Computed values

saddle point for N migration into the Co/Si-terminated (100) surface of CoSi, 1.3 N atoms/nm², between its most stable site on the surface and that up to 2.15 Å deep
functional: rev-vdW-DF2
z(N) − z(top atoms of clean surface): -0.57 Å
N–Si nearest-neighbour distance: 1.72 Å
N–Co nearest-neighbour distance: 1.82 Å
partial charge on N from Bader analysis: -1.77 e

first-order saddle point for N diffusion into the stepped Rh(211) surface, the most weakly bound atom of an adsorbed layer of 9.9 N atoms/nm² (7 per cell), with the others left on the surface, between its most stable site on the surface and that up to 2.15 Å deep
functional: rev-vdW-DF2
remark: a whole plane shifted sideways, so it may depend on the slab's size
z(N) − z(top atoms of clean surface): -1.34 Å
N–Rh nearest-neighbour distance: 1.93 Å
d(N–N) to the nearest other atom of the adlayer: 2.71 Å
partial charge on N from Bader analysis: -0.74 e

subsurface interstitial N under the Al/Rh-terminated RhAl(110) surface, 1.3 N atoms/nm², most stable site up to 2.15 Å deep
functional: rev-vdW-DF2
z(N) − z(top atoms of clean surface): -0.94 Å
N–Al nearest-neighbour distance: 1.86 Å
N–Rh nearest-neighbour distance: 2.12 Å
partial charge on N from Bader analysis: -1.60 e